* Li6MnO4 (No. 137): DFT-HSE06 theoretical minimum vertical gap between the valence and conduction bands 4.14 eV, mass density 2.66 g/cm^3, signed distance to the hull of all other phases (positive above) -2 meV/atom
* Zn2HfGeO6 (P21/c): DFT-HSE06 theoretical minimum vertical gap between the valence and conduction bands 4.37 eV, mass density 6.32 g/cm^3
* chalcopyrite zinc germanium diarsenide: HSEsol theoretical minimum vertical gap between the valence and conduction bands 1.10 eV, theoretical electronic band gap Eg with SOC included 1.01 eV, mass density 5.41 g/cm^3, signed distance to the hull of all other phases (positive above) -59 meV/atom; vs expt.: band gap = 1.15 eV (chalcopyrite, 300 K), band gap = 1.15 eV (chalcopyrite, at Γ), density = 5.26 g/cm³ (298 K, pycnometry)
* NaRuO3 (No. 148): DFT-HSE06 theoretical minimum vertical gap between the valence and conduction bands 2.38 eV
* SrMn(CO3)2 (No. 148): r²SCAN+U theoretical minimum vertical gap between the valence and conduction bands 4.39 eV
* GdBi3O6 (No. 15): r²SCAN+rVV10 theoretical minimum vertical gap between the valence and conduction bands 2.70 eV
* CsRbSrSi4 (No. 198): DFT-HSE06 theoretical minimum vertical gap between the valence and conduction bands 2.33 eV, theoretical electronic band gap Eg with SOC included 2.33 eV
* Ba5Ru2O10 (No. 194): DFT-HSE06 theoretical minimum vertical gap between the valence and conduction bands 2.34 eV